Computed values

formula  space group  case  theory  remark  result
Cu2Al3  P-3m1  -  DFT-PBEsol  not checked against measurements  Schottky formation energy per f.u. (isolated vacancies) 2.05 eV; E_f of an antisite pair at infinite separation 1.63 eV; formation energy of an Cu Frenkel pair (isolated vacancy and interstitial) 0.57 eV; formation energy of an Al Frenkel pair (isolated vacancy and interstitial) 1.87 eV
Al2La  Fd-3m, no. 227  -  DFT-r2SCAN  not checked against measurements  Schottky formation energy per f.u. (isolated vacancies) 4.13 eV; E_f of an antisite pair at infinite separation 3.82 eV; formation energy of an Al Frenkel pair (isolated vacancy and interstitial) 4.24 eV; formation energy of an La Frenkel pair (isolated vacancy and interstitial) 7.38 eV
W5Si3  I4/mcm, no. 140  -  DFT-r2SCAN  not checked against measurements  Schottky formation energy per f.u. (isolated vacancies) 4.71 eV; E_f of an antisite pair at infinite separation 2.23 eV; formation energy of an W Frenkel pair (isolated vacancy and interstitial) 6.48 eV; formation energy of an Si Frenkel pair (isolated vacancy and interstitial) 6.18 eV
Al4Ca  I4/mmm, no. 139  -  RPBE  not checked against measurements  Schottky formation energy per f.u. (isolated vacancies) 2.87 eV; E_f of an antisite pair at infinite separation 3.29 eV; formation energy of an Al Frenkel pair (isolated vacancy and interstitial) 2.32 eV; formation energy of an Ca Frenkel pair (isolated vacancy and interstitial) 4.14 eV
RhSi  Pnma, no. 62  -  DFT-r2SCAN  not checked against measurements  Schottky formation energy per f.u. (isolated vacancies) 4.32 eV; E_f of an antisite pair at infinite separation 6.21 eV; formation energy of an Rh Frenkel pair (isolated vacancy and interstitial) 5.47 eV; formation energy of an Si Frenkel pair (isolated vacancy and interstitial) 5.11 eV
TiSi  Pnma, no. 62  -  DFT-PBEsol  not checked against measurements  Schottky formation energy per f.u. (isolated vacancies) 4.77 eV; E_f of an antisite pair at infinite separation 6.70 eV; formation energy of an Ti Frenkel pair (isolated vacancy and interstitial) 8.21 eV; formation energy of an Si Frenkel pair (isolated vacancy and interstitial) 6.55 eV
RhAl  Pm-3m, no. 221  -  RPBE  not checked against measurements  Schottky formation energy per f.u. (isolated vacancies) 1.52 eV; E_f of an antisite pair at infinite separation 5.09 eV; formation energy of an Rh Frenkel pair (isolated vacancy and interstitial) 7.39 eV; formation energy of an Al Frenkel pair (isolated vacancy and interstitial) 7.85 eV
Ta2Si  I4/mcm, no. 140  -  DFT-PBEsol  not checked against measurements  Schottky formation energy per f.u. (isolated vacancies) 8.12 eV; E_f of an antisite pair at infinite separation 5.80 eV; formation energy of an Ta Frenkel pair (isolated vacancy and interstitial) 10.57 eV; formation energy of an Si Frenkel pair (isolated vacancy and interstitial) 7.65 eV
Rh2Si  Pnma  -  RPBE  not checked against measurements  Schottky formation energy per f.u. (isolated vacancies) 4.01 eV; E_f of an antisite pair at infinite separation 3.86 eV; formation energy of an Rh Frenkel pair (isolated vacancy and interstitial) 5.14 eV; formation energy of an Si Frenkel pair (isolated vacancy and interstitial) 4.99 eV
CoSi2  Fm-3m, no. 225  -  RPBE  not checked against measurements  Schottky formation energy per f.u. (isolated vacancies) 4.83 eV; E_f of an antisite pair at infinite separation 2.77 eV; formation energy of an Co Frenkel pair (isolated vacancy and interstitial) 1.37 eV; formation energy of an Si Frenkel pair (isolated vacancy and interstitial) 4.35 eV
Al8Mo3  C2/m, no. 12  unit cell angle β = 101°  DFT-r2SCAN  not checked against measurements; uses lower magnetic states in which it wasn't relaxed  Schottky formation energy per f.u. (isolated vacancies) 22.64 eV; E_f of an antisite pair at infinite separation 4.02 eV; formation energy of an Al Frenkel pair (isolated vacancy and interstitial) 6.20 eV; formation energy of an Mo Frenkel pair (isolated vacancy and interstitial) 7.82 eV
PtAl2  Fm-3m, no. 225  -  DFT-PBEsol  not checked against measurements  Schottky formation energy per f.u. (isolated vacancies) 5.95 eV; E_f of an antisite pair at infinite separation 3.78 eV; formation energy of an Pt Frenkel pair (isolated vacancy and interstitial) 1.95 eV; formation energy of an Al Frenkel pair (isolated vacancy and interstitial) 2.54 eV
Ru2Si  Pnma, no. 62  -  RPBE  not checked against measurements  Schottky formation energy per f.u. (isolated vacancies) 5.36 eV; E_f of an antisite pair at infinite separation 2.00 eV; formation energy of an Ru Frenkel pair (isolated vacancy and interstitial) 5.37 eV; formation energy of an Si Frenkel pair (isolated vacancy and interstitial) 5.41 eV
PdSi  Pnma, no. 62  -  RPBE  not checked against measurements  Schottky formation energy per f.u. (isolated vacancies) 1.49 eV; E_f of an antisite pair at infinite separation 2.85 eV; formation energy of an Pd Frenkel pair (isolated vacancy and interstitial) 2.65 eV; formation energy of an Si Frenkel pair (isolated vacancy and interstitial) 3.52 eV
Ti5Si3  P63/mcm  -  RPBE  not checked against measurements  Schottky formation energy per f.u. (isolated vacancies) 18.51 eV; E_f of an antisite pair at infinite separation 4.74 eV; formation energy of an Ti Frenkel pair (isolated vacancy and interstitial) 5.32 eV; formation energy of an Si Frenkel pair (isolated vacancy and interstitial) 3.45 eV
Al3Sc  Pm-3m, no. 221  -  DFT-PBEsol  not checked against measurements  Schottky formation energy per f.u. (isolated vacancies) 5.16 eV; E_f of an antisite pair at infinite separation 3.35 eV; formation energy of an Al Frenkel pair (isolated vacancy and interstitial) 4.50 eV; formation energy of an Sc Frenkel pair (isolated vacancy and interstitial) 5.78 eV
Zr4Al3  P6/mmm, no. 191  -  DFT-r2SCAN  not checked against measurements; uses lower magnetic states in which it wasn't relaxed  Schottky formation energy per f.u. (isolated vacancies) 15.58 eV; E_f of an antisite pair at infinite separation 3.17 eV; formation energy of an Zr Frenkel pair (isolated vacancy and interstitial) 7.51 eV; formation energy of an Al Frenkel pair (isolated vacancy and interstitial) 6.40 eV
Re2Al  I4/mmm, no. 139  -  RPBE  not checked against measurements  Schottky formation energy per f.u. (isolated vacancies) 7.48 eV; E_f of an antisite pair at infinite separation 2.65 eV; formation energy of an Re Frenkel pair (isolated vacancy and interstitial) 10.07 eV; formation energy of an Al Frenkel pair (isolated vacancy and interstitial) 9.67 eV
ScSi  Cmcm, no. 63  -  RPBE  not checked against measurements  Schottky formation energy per f.u. (isolated vacancies) 3.88 eV; E_f of an antisite pair at infinite separation 6.56 eV; formation energy of an Sc Frenkel pair (isolated vacancy and interstitial) 7.52 eV; formation energy of an Si Frenkel pair (isolated vacancy and interstitial) 4.98 eV
Ni5Al3  Cmmm, no. 65  a < b setting  DFT-r2SCAN  not checked against measurements  Schottky formation energy per f.u. (isolated vacancies) 9.95 eV; E_f of an antisite pair at infinite separation 0.86 eV; formation energy of an Ni Frenkel pair (isolated vacancy and interstitial) 4.87 eV; formation energy of an Al Frenkel pair (isolated vacancy and interstitial) 6.08 eV
CaSi2  R-3m, no. 166  -  RPBE  not checked against measurements  Schottky formation energy per f.u. (isolated vacancies) 2.44 eV; E_f of an antisite pair at infinite separation 5.31 eV; formation energy of an Ca Frenkel pair (isolated vacancy and interstitial) 4.54 eV; formation energy of an Si Frenkel pair (isolated vacancy and interstitial) 2.85 eV
PtAl  P213, no. 198  -  DFT-r2SCAN  not checked against measurements  Schottky formation energy per f.u. (isolated vacancies) 3.20 eV; E_f of an antisite pair at infinite separation 3.98 eV; formation energy of an Pt Frenkel pair (isolated vacancy and interstitial) 5.69 eV; formation energy of an Al Frenkel pair (isolated vacancy and interstitial) 6.88 eV
NiSi  Pnma, no. 62  -  DFT-r2SCAN  not checked against measurements  Schottky formation energy per f.u. (isolated vacancies) 2.73 eV; E_f of an antisite pair at infinite separation 4.19 eV; formation energy of an Ni Frenkel pair (isolated vacancy and interstitial) 2.68 eV; formation energy of an Si Frenkel pair (isolated vacancy and interstitial) 5.02 eV
Al3Ta  I4/mmm, no. 139  Al3Ti-type structure  RPBE  not checked against measurements  Schottky formation energy per f.u. (isolated vacancies) 5.19 eV; E_f of an antisite pair at infinite separation 3.33 eV; formation energy of an Al Frenkel pair (isolated vacancy and interstitial) 5.27 eV; formation energy of an Ta Frenkel pair (isolated vacancy and interstitial) 7.58 eV